Calculated properties

* N2 Se1 Th2 in P-3m1: HSE06 calculated least direct gap 2.45 eV